First-principles data

1. ZnMg2O3 [P-3m1, #164], neutral vacant O site (next to 3 Mg and 3 Zn), in-plane biaxial strain of +1.2%, (0001) orientation (pseudocubic {111}), 24-atom simulation cell, elemental phases as reference: MACE-MPA-0 (machine-learned potential) E_f 5.66 eV
2. rock salt BaSe [Fm-3m, #225], neutral interstitial O, 32-atom host supercell, Ba-rich regime: DFT-PBEsol E_f -1.05 eV
3. GaAl5AsP5 [Pmm2], neutral P-on-Al antisite (next to 1 As and 3 P), 24-atom cell, from the pure elements: PBE+D3(BJ) (remark: doubtful: it includes the strain energy of another functional's geometry) E_f 2.78 eV
4. MgHgS2 [R3m], neutral Mg-on-Hg antisite, 28-atom cell, from the pure elements: DFT-r2SCAN (remark: doubtful: it includes the strain energy of another functional's geometry) E_f -2.90 eV
5. Al3GaN4 [Pm, #6], neutral N self-interstitial, 32-atom supercell, referenced to the pure elements: DFT-PBEsol E_f 4.35 eV
6. Ti2CN [R-3m, #166], neutral C-on-N antisite, 28-atom supercell, referenced to the pure elements: PET-OMat-S (machine-learned potential) E_f 1.80 eV
7. LiNbO3-type MgSiO3, neutral Si-on-Mg antisite, 40-atom supercell, referenced to the pure elements: DFT-r2SCAN E_f 6.60 eV
8. HfGeO4 [Cmmm], neutral Ge vacancy, 48-atom cell, from the pure elements: SevenNet-l3i5 (machine-learned potential) E_f 9.40 eV